DFT results

## Sc$_{3}$GaO [Pm$\bar{3}$m]
DFT (PBEsol) results
remark: without LO-TO splitting
highest optical phonon frequency at Γ: 534 1/cm